Calculated properties

RPA gives AlB2-type ZrB2 [P6/mmm] (on the r2SCAN structure) a cohesive energy E_coh of 6.77 eV atom⁻¹. In experiments on it, the cohesive energy is 7.11 eV per atom (hexagonal, atomization energy from thermochemical data at 298 K).
DFT-r2SCAN gives α-manganous sulfide a cohesive energy E_coh of 4.17 eV atom⁻¹. When it is measured, the cohesive energy is 4.03 eV per atom.
DFT-r2SCAN gives Fe2Ge3 [P-4c2] a cohesive energy E_coh of 4.09 eV atom⁻¹.
AFQMC predicts that rock-salt sodium hydride (using the r²SCAN-relaxed structure) has a cohesive energy E_coh of 2.04 eV atom⁻¹. Experimentally, NaH (Fm-3m) has a cohesive energy of 91.7 kcal/mol, or 1.99 eV per atom (atomization energy per formula unit).
r2SCAN+rVV10 gives rock-salt YN [Fm-3m] a cohesive energy E_coh of 6.61 eV atom⁻¹. When it is measured, the cohesive energy is 1197 kJ/mol (heats of formation).
DFT-r2SCAN predicts that LaNi [Cmcm] has a cohesive energy E_coh of 4.54 eV atom⁻¹.
r2SCAN+rVV10 gives orthorhombic disilver sulfate [Fddd] a cohesive energy E_coh of 3.99 eV atom⁻¹.
DFT-r2SCAN predicts that half-Heusler HfPtSn has a cohesive energy E_coh of 6.19 eV atom⁻¹.
r2SCAN+rVV10 predicts that antifluorite dilithium sulfide [Fm-3m] has a cohesive energy E_coh of 3.62 eV atom⁻¹. As measured, Li2S (Fm-3m) has a cohesive energy of 3.59 eV per atom (heats of formation).
RPA predicts that zinc-blende mercury(II) selenide (structure relaxed with r2SCAN+rVV10) has a cohesive energy E_coh of 1.61 eV atom⁻¹. When HgSe (F-43m) is measured, the cohesive energy is 1.82 eV per atom (298 K).
DFT-r2SCAN gives thio-LISICON Li4GeS4 a cohesive energy E_coh of 3.66 eV atom⁻¹.
DFT-r2SCAN predicts that scheelite-type BaWO4 [I41/a] has a cohesive energy E_coh of 6.44 eV atom⁻¹.
DFT-r2SCAN predicts that CuFeSe2 [P-42m] has a cohesive energy E_coh of 3.80 eV atom⁻¹.
RPA gives GaCl3 [C2/m] (on the r2SCAN+rVV10 structure) a cohesive energy E_coh of 2.85 eV atom⁻¹. Measurements on GaCl3 (phase not stated) find a cohesive energy of 2.97 eV per atom (heats of formation).
r2SCAN+rVV10 gives Ir3Ge7-type trimolybdenum heptaantimonide a cohesive energy E_coh of 3.78 eV atom⁻¹.
r2SCAN+rVV10 predicts that perovskite RbMnF3 [Pm-3m] has a cohesive energy E_coh of 4.43 eV atom⁻¹.
diffusion Monte Carlo predicts that scheelite strontium tungsten oxide [I41/a] (using the r²SCAN-relaxed structure) has a cohesive energy E_coh of 6.30 eV atom⁻¹.
DFT-r2SCAN gives GaNb4S8 [F-43m] a cohesive energy E_coh of 5.21 eV atom⁻¹.
r2SCAN+rVV10 gives Pb4Ga4GeS12 [P-421c] a cohesive energy E_coh of 3.86 eV atom⁻¹.
DFT-r2SCAN gives CoS2 [Pa-3] a cohesive energy E_coh of 3.98 eV atom⁻¹.
r2SCAN+rVV10 predicts that Cu3CdTi4O12 [Im-3] has a cohesive energy E_coh of 5.77 eV atom⁻¹.
DFT-r2SCAN gives Na2SrGeS4 [R3c] a cohesive energy E_coh of 3.83 eV atom⁻¹.
DFT-r2SCAN predicts that Sr2ZnSn2OS6 [P-421m] has a cohesive energy E_coh of 4.07 eV atom⁻¹.
DFT-r2SCAN gives zinc-blende copper monobromide a cohesive energy E_coh of 2.94 eV atom⁻¹. Measurements on it find a cohesive energy of 557 kJ/mol (heats of formation).
DFT-r2SCAN gives spinel ZnGa2O4 [Fd-3m] a cohesive energy E_coh of 4.66 eV atom⁻¹.
DFT-r2SCAN predicts that gold monoselenide [C2/m] has a cohesive energy E_coh of 3.11 eV atom⁻¹.
r2SCAN+rVV10 gives 1T-platinum disulphide [P-3m1] a cohesive energy E_coh of 4.54 eV atom⁻¹. Experimentally, it has a cohesive energy of 4.25 eV per atom (heats of formation).
DFT-r2SCAN gives FeSi-type PtAl a cohesive energy E_coh of 5.75 eV atom⁻¹.
r2SCAN+rVV10 predicts that Ba3Sr2Ti5O15 [C2/m] has a cohesive energy E_coh of 6.61 eV atom⁻¹.
AFQMC gives magnesite (magnesium carbonate) [R-3c] (using the r²SCAN-relaxed structure) a cohesive energy E_coh of 5.71 eV atom⁻¹. Experiment gives it a cohesive energy of 2707.7 kJ/mol (298 K).
diffusion Monte Carlo gives cubic boron monophosphide (using the r²SCAN-relaxed structure) a cohesive energy E_coh of 5.20 eV atom⁻¹. When it is measured, the cohesive energy is 984 kJ/mol (heats of formation).
DFT-r2SCAN predicts that EuIr2Si2 [I4/mmm] has a cohesive energy E_coh of 6.21 eV atom⁻¹.